Calculated properties

Compound, Symmetry, System, Method, Remark, Result
ScZrSnC, #187, "P_C defect, site fraction 1/8", PET-OMAD-S (machine-learned potential), -, substitution energy -0.59 eV
MgAuBiTe3, #11, -, r2SCAN, -, density of states within about 0.4 eV of the Fermi level 0.238 states/eV per atom; shear modulus (Hill average) 12.83 GPa; Young's modulus (Hill average) 33.67 GPa; Poisson's ratio (Hill average) 0.312; longitudinal speed of sound in a polycrystal 2.511 km/s; transverse speed of sound in a polycrystal 1.312 km/s
La2ScTiO6 (010) surface, #14, film thickness 5.7 Å, r²SCAN+D3(BJ)-ATM, -, ionization energy 2.85 eV
Ni3CuAl2, Cmmm, "neutral Ni vacancy (next to 4 Al, 4 Cu and 4 Ni), 36-atom cell, from the pure elements", PBEsol, -, formation energy 1.52 eV
Pd9NiSn2, P4/mmm, "Cd substituting for Pd (site 2 of 4), 11.1% Cd", r²SCAN-L, -, density of states within about 0.4 eV of the Fermi level 0.725 states/eV per atom; spin polarisation near the Fermi level -31.64 %; net spin moment of the cell 1.153 μB; largest spin moment on one atom 0.805 μB
Mg2AlNb6C3, #8, -, r²SCAN+SOC, -, formation energy -0.45 eV/atom
Cd3Se2Te, #44, -, bond-order (force field), -, volume 29.5 Å³/atom
MgAu6Ag, #187, "Cd_Au defect (site 2 of 2), site fraction 1/18", optB86b-vdW, doubtful: it includes the strain energy of another functional's geometry, substitution energy -0.05 eV
CsAsH2, Cm, "(010) surface, 14.8 Å film", r2SCAN, -, surface energy 0.17 J/m2
SrRh2B2 (010) surface, #70, film thickness 9.3 Å, vdW-DF3-opt1, doubtful: it includes the strain energy of another functional's geometry, surface energy 1.78 J/m2
MoMnNi14, P4/mmm, "Cu substituting for Ni (site 1 of 5), 1 in 28", PBEsol, -, density of states within about 0.4 eV of the Fermi level 1.388 states/eV per atom; spin polarisation near the Fermi level -17.06 %; net spin moment of the cell 13.43 μB; largest spin moment on one atom 2.975 μB
ordered Cd0.6Zn0.4Se0.4Te0.6 (100) surface, #44, film thickness 8.7 Å, optB88-vdW, -, electron affinity 4.02 eV
Ga5Al3N7P, #156, "Fe_Ga defect (site 2 of 5), 20% Fe-doped", r2SCAN, "doubtful: the moment doesn't fit the electron count, so bands are partly filled on this k-mesh", calculated gap between filled and empty levels 0.000 eV
Bi3InSe6, #11, "Br_Se defect (site 2 of 6), site fraction 1/24", PET-OMat-S (machine-learned potential), -, substitution energy -0.73 eV
Co3Al, #225, "Ir_Co defect (next to 4 Al and 4 Co), site fraction 1/24", r2SCAN, -, substitution energy -0.41 eV
Zr3S2Se3Te, -, atomically thin sheet, HSE12, -, electron affinity 4.86 eV